| formula | system | functional | remark | result |
|---|---|---|---|---|
| clean Cu(111) | surface Cu atom (bonded to 9 Cu, and to Al and Br of the adsorbate; 0.1 Å below the adsorbate-free surface's top heavy atom) beside intact adsorbed AlBr3, coverage 1.14 per nm² | PBEsol ΔSCF on r2SCAN+rVV10 geometries | its lab check passed, but had no case like this | Cu 2p3/2 binding energy (referenced to the Fermi level, calibrated to one measured line) 933.00 eV; Cu 2p3/2 binding energy shift relative to the substrate peak 0.19 eV |
| bare Cu₂O(111) surface | surface Cu atom (bonded to O, and to Cl of the adsorbate; 0.6 Å below the adsorbate-free surface's top heavy atom) beside reacted HCl (split into Cl (on Cu) and H (on O)), coverage 0.81 per nm² | PBEsol ΔSCF on r2SCAN+rVV10 geometries | its lab check passed, but had no case like this; another termination may be more stable; the surface is metastable, as it has a lower form; includes a rearrangement of the slab; its calibration, in a metal, may not carry over; other products may be lower; less sure for a transition metal in a compound | binding energy E_b of the copper 2p3/2 level with respect to the vacuum level of the surface without adsorbates (calibrated to one measured line) 937.63 eV |